Within RPBE, interstitial C at the asymmetric 61.9° grain boundary (1 -5 5)/(-7 -1 1) (Σ17) in bcc Mo (site ranked 1 of 64 from the most stable by a learned potential, 0.71 solute atoms per nm²) (remark: not checked against measurements) is found to have a segregation energy relative to the most stable bulk Mo site (negative = bound) of -2.09 eV.